Calculated properties

crystal & space group & case & method & surface energy [J m-2] \\
\hline
cubic AgAl$_{5}$S$_{8}$ & F$\bar{4}$3m & (100) facet & r²SCAN+rVV10 & 0.58 \\